Crystal, Functional, d(Co–P) at the transition state for the bond being cleaved [Å], Magnitude of the TS imaginary frequency with the slab atoms held fixed [1/cm], "Q_ads^TS (Bader, net) [e]", E_ZPE(TS) − E_ZPE(IS) [eV]
Co(PF3)2* dissociation into Co(PF3)* and PF3* on the Co/Si-terminated CoSi2(110) surface, rev-vdW-DF2, 2.15, 79, -0.21, -0.03